Relaxed structures from a DFT study of interstitial Ni at the P core of the perfect 60° dislocation in GaP (F-43m)

They can include metastable forms and reference structures, such as a clean host or a free molecule. Learned potentials proposed many of the starting structures, and made any amorphous part.

The defect in the dipole's cell (Ga288NiP288, charge +3), relaxed in r2SCAN:
577
Lattice="18.2202 -18.9769 -0.8794 21.7806 18.9769 0.4988 0 0 15.4207" pbc="T T T"
P 23.853 -0.408 -0.205
P 22.125 -3.555 0.017
Ga 17.649 -2.762 -0.003
Ga 24.344 -2.751 0.022
P 20.069 -6.713 0.149
Ga 22.289 -5.924 0.136
P 15.497 -3.604 0.068
P 19.838 -16.201 0.182
Ga 15.497 -15.419 0.233
Ga 22.119 -15.394 0.183
P 22.289 -13.026 0.216
Ga 24.559 -12.259 0.246
Ga 17.862 -12.244 0.236
P 17.907 -9.882 0.24
P 24.617 -9.867 0.225
Ga 20.122 -9.08 0.204
P 26.878 -6.644 0.205
Ga 15.655 -5.96 0.194
P 29.165 -3.291 0.186
P 15.65 -13.061 0.291
Ga 13.544 -9.173 0.326
Ga 26.873 -9.065 0.272
P 13.508 -6.854 0.31
Ga 29.132 -5.754 0.267
Ga 11.294 -3.038 0.362
Ni 10.698 -0.801 0.401
P 11.331 -9.898 0.47
Ga 31.618 -2.633 0.471
Ga 9.121 -6.094 0.573
P 38.882 -0.414 0.628
P 6.897 -6.76 0.671
P 9.12 -3.771 0.682
P 32.244 -0.31 0.703
Ga 34.553 0.426 0.658
Ga 4.951 -2.75 0.797
P 35.055 2.761 0.796
Ga 33.117 6.765 0.912
P 5.484 -0.418 0.962
Ga 1.154 0.432 1.004
Ga 7.778 0.386 1.02
Ga 30.903 3.812 0.959
P 30.893 6.108 1.016
P 8.479 2.668 1.096
P 28.746 3.009 1.12
Ga 28.675 9.894 1.109
Ga 26.502 6.817 1.194
P 26.467 9.145 1.207
Ga 10.927 3.356 1.302
P 10.88 5.791 1.251
P 24.341 5.959 1.312
Ga 13.133 6.672 1.313
P 13.132 9.091 1.254
P 19.873 9.087 1.336
Ga 15.389 9.883 1.318
Ga 22.087 9.89 1.304
P 15.448 12.274 1.317
P 22.139 12.253 1.327
Ga 24.351 13.068 1.28
P 24.512 15.429 1.348
Ga 24.471 3.609 1.376
P 17.7 5.925 1.383
Ga 19.918 6.722 1.369
Ga 17.718 13.04 1.352
P 17.912 15.41 1.408
Ga 20.193 16.218 1.411
P 15.65 2.733 1.474
P 22.321 2.76 1.473
Ga 17.862 3.559 1.478
P 13.962 -0.509 1.68
P 20.536 -0.411 1.712
P 27.159 -0.336 1.716
Ga 16.101 0.388 1.662
Ga 22.707 0.414 1.686
Ga 20.959 -2.759 1.919
P 18.769 -3.563 1.95
P 25.576 -3.506 1.993
Ga 14.417 -2.834 2
Ga 27.831 -2.652 2.043
Ga 29.069 0.874 1.965
Ga 18.773 -15.396 2.117
Ga 21.185 -12.233 2.144
P 21.24 -9.863 2.135
Ga 23.481 -9.078 2.142
P 16.753 -6.734 2.129
P 23.448 -6.697 2.08
Ga 18.945 -5.925 2.07
Ga 25.686 -5.89 2.109
P 16.533 -16.229 2.151
P 18.947 -13.033 2.159
Ga 14.599 -12.249 2.232
P 27.995 -9.906 2.22
Ga 16.813 -9.091 2.172
P 30.265 -6.611 2.225
P 12.384 -3.89 2.204
P 14.621 -9.91 2.26
Ga 12.431 -6.181 2.267
Ga 10.22 -9.158 2.415
Ga 32.554 -5.881 2.359
P 32.71 -3.493 2.406
P 10.211 -6.845 2.466
Ga 35.055 -2.749 2.461
Ga 5.829 -5.976 2.618
Ga 8.061 -2.957 2.631
P 10.768 -0.932 2.642
P 35.566 -0.412 2.576
Ga 37.849 0.405 2.562
P 5.88 -3.637 2.707
Ga 31.359 0.693 2.671
Ga 34.095 3.647 2.741
P 34.173 5.975 2.822
P 8.631 -0.67 2.935
P 2.221 -0.391 2.913
Ga 4.514 0.427 2.931
P 31.895 2.966 2.858
P 5.005 2.765 2.982
Ga 7.349 3.499 3.029
Ga 29.801 6.839 2.964
P 29.771 9.149 3.016
Ga 27.651 3.769 3.068
P 7.46 5.888 3.06
P 27.607 6.08 3.106
Ga 25.375 9.914 3.15
Ga 9.743 6.646 3.151
Ga 23.232 6.745 3.243
P 23.184 9.099 3.224
Ga 12.008 9.933 3.16
P 25.403 12.255 3.192
P 12.17 2.648 3.298
P 25.573 2.81 3.31
P 14.306 5.897 3.264
P 21.042 5.931 3.301
Ga 16.549 6.708 3.296
P 16.519 9.087 3.254
Ga 18.759 9.876 3.264
P 18.823 12.247 3.276
Ga 21.061 13.049 3.265
P 21.26 15.414 3.326
Ga 23.504 16.247 3.3
P 19.016 2.759 3.427
Ga 14.435 3.514 3.358
Ga 21.203 3.572 3.388
Ga 12.638 0.319 3.451
P 17.226 -0.415 3.632
Ga 19.399 0.41 3.614
Ga 25.985 0.485 3.6
P 23.853 -0.407 3.653
P 22.125 -3.554 3.875
Ga 17.649 -2.759 3.865
Ga 24.344 -2.75 3.879
P 19.847 -16.201 4.033
Ga 22.131 -15.398 4.033
P 20.07 -6.711 4.006
Ga 22.289 -5.923 3.992
P 15.498 -3.601 3.952
P 29.165 -3.291 4.041
Ga 11.188 -2.98 3.972
Ga 15.494 -15.417 4.087
P 15.65 -13.06 4.148
P 22.293 -13.029 4.069
Ga 24.564 -12.264 4.1
Ga 17.861 -12.241 4.091
P 17.907 -9.879 4.096
P 24.619 -9.871 4.079
Ga 20.122 -9.078 4.059
Ga 26.874 -9.065 4.129
P 26.879 -6.644 4.061
Ga 15.652 -5.955 4.06
Ga 29.133 -5.754 4.123
Ga 13.538 -9.151 4.21
P 13.497 -6.827 4.215
P 11.328 -9.888 4.321
Ga 31.616 -2.633 4.326
Ga 9.117 -6.09 4.412
P 6.895 -6.758 4.522
P 9.091 -3.773 4.505
P 38.895 -0.414 4.476
Ga 34.547 0.427 4.511
P 32.241 -0.31 4.558
Ga 4.985 -2.735 4.676
P 35.054 2.761 4.651
Ga 1.175 0.429 4.843
Ga 30.904 3.815 4.814
Ga 33.116 6.773 4.766
P 5.584 -0.413 4.851
Ga 7.933 0.361 4.936
P 30.893 6.112 4.87
P 8.497 2.677 4.976
P 28.747 3.01 4.974
Ga 28.673 9.897 4.964
P 10.88 5.807 5.108
Ga 26.502 6.819 5.05
P 13.134 9.095 5.109
P 26.467 9.146 5.063
Ga 24.362 13.075 5.138
Ga 10.916 3.381 5.172
Ga 24.471 3.61 5.232
P 17.698 5.925 5.238
P 24.341 5.96 5.168
Ga 13.135 6.677 5.17
Ga 19.917 6.723 5.224
P 19.875 9.089 5.191
Ga 15.39 9.886 5.173
Ga 22.091 9.893 5.159
P 15.45 12.276 5.171
P 22.147 12.257 5.183
Ga 17.72 13.041 5.206
P 24.538 15.436 5.213
P 15.631 2.746 5.321
P 22.321 2.761 5.33
Ga 17.853 3.558 5.329
P 17.915 15.411 5.261
Ga 20.199 16.219 5.262
P 13.823 -0.48 5.437
Ga 16.004 0.395 5.482
Ga 22.708 0.415 5.546
P 20.537 -0.411 5.574
P 27.161 -0.335 5.571
P 18.768 -3.562 5.812
P 25.577 -3.507 5.848
Ga 14.338 -2.799 5.829
Ga 20.959 -2.759 5.778
Ga 29.07 0.876 5.822
P 23.449 -6.697 5.935
Ga 18.946 -5.925 5.928
Ga 27.832 -2.652 5.899
P 16.532 -16.229 6.001
Ga 18.772 -15.394 5.962
P 18.947 -13.032 6.011
Ga 21.185 -12.231 5.994
P 21.241 -9.862 5.988
Ga 16.814 -9.09 6.029
Ga 23.482 -9.078 5.995
P 16.754 -6.734 5.989
Ga 25.688 -5.891 5.965
P 12.214 -3.652 6.006
Ga 14.599 -12.251 6.09
P 14.625 -9.914 6.121
P 27.996 -9.907 6.078
P 30.265 -6.612 6.081
Ga 12.358 -5.996 6.103
Ga 32.554 -5.881 6.214
Ga 10.225 -9.142 6.264
P 10.196 -6.827 6.317
P 32.709 -3.493 6.259
Ga 35.053 -2.749 6.312
P 35.563 -0.412 6.425
Ga 37.844 0.406 6.403
Ga 5.845 -5.961 6.476
Ga 8.15 -2.949 6.512
Ga 31.36 0.694 6.528
P 5.943 -3.618 6.574
Ga 34.095 3.648 6.595
P 31.896 2.967 6.713
P 34.173 5.976 6.674
P 2.222 -0.39 6.759
Ga 4.519 0.426 6.773
P 5.004 2.765 6.838
Ga 29.804 6.845 6.818
P 8.799 -0.691 6.878
Ga 7.346 3.502 6.897
Ga 27.653 3.77 6.923
P 7.46 5.89 6.919
P 29.774 9.156 6.87
P 27.609 6.082 6.961
Ga 9.743 6.645 7.015
Ga 12.008 9.932 7.017
Ga 25.378 9.918 7.005
P 25.416 12.262 7.048
P 12.177 2.641 7.133
P 14.307 5.902 7.121
Ga 23.23 6.745 7.098
P 16.519 9.089 7.109
P 23.186 9.1 7.08
Ga 18.759 9.876 7.119
P 18.823 12.247 7.13
Ga 21.062 13.048 7.119
P 25.576 2.81 7.165
Ga 14.422 3.521 7.211
Ga 21.194 3.569 7.242
P 21.039 5.929 7.156
Ga 16.548 6.71 7.152
P 21.26 15.413 7.179
Ga 23.503 16.248 7.153
Ga 12.646 0.291 7.296
P 19.002 2.758 7.28
P 17.17 -0.413 7.459
P 23.856 -0.407 7.508
Ga 19.361 0.405 7.453
Ga 25.988 0.486 7.455
P 22.128 -3.555 7.73
Ga 17.613 -2.755 7.704
Ga 24.346 -2.75 7.734
Ga 22.29 -5.924 7.848
P 15.452 -3.588 7.778
P 19.837 -16.201 7.881
Ga 15.496 -15.42 7.942
Ga 22.117 -15.389 7.878
P 22.29 -13.023 7.921
Ga 17.863 -12.244 7.946
P 24.619 -9.866 7.934
Ga 20.124 -9.08 7.914
P 20.071 -6.713 7.861
P 26.881 -6.646 7.918
Ga 15.633 -5.943 7.905
P 29.166 -3.292 7.897
P 15.651 -13.062 8.004
Ga 24.56 -12.257 7.954
P 17.908 -9.881 7.951
Ga 13.522 -9.113 8.039
Ga 26.875 -9.067 7.987
P 13.462 -6.775 8.018
Ga 29.133 -5.756 7.979
Ga 11.195 -2.948 8.017
P 10.691 -0.678 8.018
P 11.326 -9.886 8.17
Ga 31.617 -2.633 8.181
Ga 9.099 -6.129 8.278
P 38.874 -0.416 8.318
P 6.88 -6.78 8.382
P 9.102 -3.835 8.394
P 32.244 -0.31 8.412
Ga 34.552 0.427 8.365
Ga 4.975 -2.743 8.525
P 35.055 2.763 8.505
Ga 33.118 6.775 8.618
P 5.515 -0.419 8.721
Ga 1.141 0.434 8.672
Ga 30.905 3.816 8.668
P 30.894 6.112 8.723
Ga 7.852 0.346 8.763
P 8.476 2.656 8.838
P 28.749 3.009 8.829
Ga 28.665 9.88 8.819
Ga 26.497 6.811 8.905
P 26.46 9.137 8.918
Ga 10.901 3.34 9.009
P 10.877 5.783 8.966
P 24.337 5.955 9.022
Ga 13.127 6.669 9.027
P 13.131 9.089 8.966
P 19.872 9.086 9.046
Ga 15.387 9.882 9.028
Ga 22.088 9.89 9.014
P 15.447 12.273 9.026
P 22.144 12.253 9.037
Ga 24.358 13.069 8.991
Ga 24.467 3.605 9.086
P 17.694 5.922 9.093
Ga 19.913 6.72 9.08
Ga 17.717 13.039 9.059
P 17.909 15.409 9.114
P 24.531 15.429 9.064
Ga 20.19 16.216 9.111
P 15.621 2.738 9.176
P 22.317 2.758 9.182
Ga 17.843 3.555 9.186
P 13.851 -0.495 9.322
P 20.523 -0.413 9.413
P 27.163 -0.335 9.426
Ga 16.02 0.386 9.361
Ga 22.698 0.411 9.392
P 18.755 -3.561 9.649
Ga 20.949 -2.76 9.623
P 25.578 -3.507 9.703
Ga 14.362 -2.807 9.705
Ga 29.073 0.875 9.677
Ga 18.773 -15.399 9.818
P 21.242 -9.863 9.844
P 16.744 -6.731 9.831
P 23.45 -6.697 9.79
Ga 18.938 -5.924 9.776
Ga 25.688 -5.891 9.82
Ga 27.833 -2.652 9.754
P 16.534 -16.234 9.855
P 18.948 -13.036 9.866
Ga 14.595 -12.237 9.936
Ga 21.185 -12.233 9.85
P 27.995 -9.918 9.935
Ga 16.809 -9.088 9.878
Ga 23.482 -9.077 9.85
P 30.264 -6.615 9.937
P 12.272 -3.746 9.923
P 14.612 -9.893 9.956
Ga 12.378 -6.069 9.976
Ga 10.224 -9.168 10.123
Ga 32.552 -5.883 10.069
P 32.709 -3.495 10.115
P 10.2 -6.861 10.174
Ga 35.052 -2.75 10.167
Ga 5.834 -5.976 10.332
P 35.565 -0.414 10.281
Ga 37.848 0.402 10.26
P 5.919 -3.633 10.429
Ga 8.128 -2.984 10.362
Ga 31.363 0.695 10.382
Ga 34.096 3.65 10.45
P 34.171 5.98 10.529
P 2.143 -0.389 10.599
Ga 4.394 0.447 10.582
P 31.897 2.969 10.568
P 4.972 2.768 10.684
Ga 7.317 3.508 10.741
Ga 29.802 6.835 10.674
P 29.77 9.143 10.725
P 8.672 -0.695 10.784
Ga 27.651 3.765 10.777
P 7.451 5.893 10.77
P 27.606 6.075 10.815
Ga 9.744 6.627 10.872
P 23.181 9.097 10.935
Ga 12.006 9.927 10.874
Ga 25.374 9.912 10.86
P 25.405 12.255 10.904
P 12.157 2.62 11.005
P 25.573 2.807 11.019
P 14.299 5.89 10.978
P 21.038 5.928 11.011
Ga 16.542 6.702 11.009
Ga 23.229 6.742 10.953
P 16.515 9.082 10.964
Ga 18.755 9.871 10.974
P 18.817 12.243 10.985
Ga 21.055 13.044 10.972
P 21.245 15.409 11.03
Ga 23.484 16.241 10.998
P 19.006 2.757 11.133
Ga 14.419 3.508 11.075
Ga 21.195 3.569 11.096
Ga 12.704 0.31 11.19
P 17.202 -0.416 11.32
Ga 19.381 0.406 11.31
Ga 25.984 0.483 11.307
P 23.851 -0.409 11.357
P 15.486 -3.601 11.636
P 22.122 -3.556 11.578
Ga 17.638 -2.757 11.562
Ga 24.342 -2.751 11.585
P 19.834 -16.202 11.742
Ga 22.113 -15.392 11.739
P 20.068 -6.713 11.71
Ga 22.288 -5.924 11.699
Ga 15.498 -15.421 11.793
P 15.651 -13.062 11.847
P 22.288 -13.025 11.779
Ga 24.558 -12.258 11.809
Ga 17.863 -12.245 11.798
P 17.906 -9.882 11.8
P 24.617 -9.867 11.789
Ga 20.122 -9.08 11.766
Ga 26.874 -9.067 11.839
P 26.88 -6.645 11.772
Ga 15.645 -5.955 11.763
Ga 29.133 -5.755 11.833
P 29.166 -3.292 11.752
P 10.688 -0.823 11.754
Ga 13.529 -9.135 11.903
P 13.48 -6.803 11.893
Ga 11.2 -3.118 11.897
P 11.327 -9.891 12.035
Ga 31.619 -2.633 12.036
Ga 9.092 -6.182 12.131
P 6.868 -6.8 12.237
P 9.076 -3.89 12.237
P 38.872 -0.417 12.185
Ga 34.555 0.426 12.222
P 32.247 -0.31 12.268
Ga 4.939 -2.763 12.37
P 35.056 2.762 12.359
P 5.336 -0.416 12.517
Ga 1.137 0.434 12.549
Ga 30.905 3.814 12.525
Ga 33.117 6.771 12.478
Ga 7.556 0.377 12.578
P 30.893 6.111 12.581
P 8.413 2.639 12.675
P 28.748 3.009 12.685
Ga 28.659 9.864 12.674
P 10.873 5.755 12.827
Ga 26.495 6.805 12.759
P 13.128 9.081 12.821
P 26.453 9.128 12.773
Ga 24.346 13.063 12.845
Ga 10.894 3.282 12.91
Ga 24.467 3.603 12.94
P 17.697 5.923 12.948
P 24.335 5.952 12.877
Ga 13.12 6.657 12.885
Ga 19.915 6.72 12.934
P 19.871 9.085 12.901
Ga 15.384 9.878 12.883
Ga 22.085 9.887 12.869
P 22.135 12.249 12.892
P 15.445 12.27 12.881
Ga 17.715 13.037 12.915
P 24.503 15.421 12.917
P 15.634 2.739 13.036
P 22.317 2.757 13.037
Ga 17.852 3.557 13.039
P 17.907 15.407 12.97
Ga 20.187 16.215 12.969
P 13.89 -0.486 13.203
Ga 16.053 0.391 13.214
Ga 22.706 0.411 13.248
P 20.536 -0.414 13.27
P 27.159 -0.336 13.28
P 18.77 -3.565 13.508
Ga 14.391 -2.806 13.545
Ga 20.959 -2.761 13.48
Ga 29.071 0.873 13.53
P 23.446 -6.697 13.644
Ga 18.947 -5.927 13.631
P 25.575 -3.507 13.556
Ga 27.83 -2.652 13.608
P 16.531 -16.229 13.713
Ga 18.772 -15.398 13.68
P 18.946 -13.034 13.723
Ga 21.184 -12.233 13.708
P 21.239 -9.863 13.699
Ga 16.816 -9.096 13.733
Ga 23.479 -9.078 13.706
P 16.756 -6.74 13.687
Ga 25.685 -5.891 13.674
Ga 14.602 -12.259 13.789
P 14.627 -9.923 13.807
P 27.994 -9.912 13.787
P 30.264 -6.614 13.791
Ga 12.386 -6.084 13.845
P 12.309 -3.75 13.806
P 10.434 -0.001 13.825
Ga 32.553 -5.882 13.924
Ga 10.227 -9.162 13.988
P 10.202 -6.849 14.043
P 32.71 -3.494 13.971
Ga 35.054 -2.75 14.026
P 35.567 -0.412 14.141
Ga 37.849 0.405 14.126
Ga 5.824 -5.988 14.185
Ga 8.107 -3.026 14.189
Ga 31.361 0.692 14.237
P 5.898 -3.649 14.272
Ga 34.096 3.644 14.305
P 8.479 -0.706 14.444
P 31.896 2.965 14.423
P 34.173 5.972 14.385
P 2.156 -0.39 14.478
Ga 4.417 0.443 14.491
P 4.976 2.768 14.548
Ga 29.803 6.838 14.531
Ga 7.318 3.512 14.59
Ga 27.651 3.767 14.633
P 7.451 5.896 14.626
P 29.773 9.148 14.583
P 27.608 6.078 14.671
Ga 9.742 6.636 14.714
Ga 12.006 9.929 14.726
Ga 25.371 9.907 14.716
P 14.309 5.893 14.833
Ga 23.229 6.741 14.809
P 16.518 9.086 14.819
P 23.179 9.094 14.79
Ga 18.757 9.874 14.829
P 18.817 12.244 14.841
P 25.397 12.248 14.758
Ga 21.054 13.045 14.829
P 12.222 2.585 14.898
P 25.573 2.809 14.874
Ga 14.441 3.511 14.942
P 21.039 5.928 14.866
Ga 16.548 6.707 14.863
P 21.242 15.41 14.889
Ga 23.478 16.243 14.86
P 19.01 2.757 14.989
Ga 21.198 3.569 14.952
Ga 12.745 0.198 15.142
P 17.22 -0.419 15.176
Ga 19.395 0.407 15.165
Ga 25.985 0.484 15.164
